Computed values

When Te$_\text{Zr}$ in monoclinic ZrSe$_{3}$ (space group No. 11) (1-in-8 replacement) is calculated with r2SCAN+rVV10, the substitution energy is 5.71 eV.
When Ga substituting for Co in Mn2CoAl (space group F-43m) (1 in 8) is calculated with GGA-PBEsol (remark: doubtful), the substitution energy is 1.01 eV.